Formula	Space group	Theory	Near-Fermi-level density of states (DOS, window half-width ≈ 0.2 eV) [states/eV per atom]	Mean Fermi velocity ⟨vF⟩ [10⁵ m/s]
niobium(IV) carbide (NbC)	#187	TPSS	0.865	3.550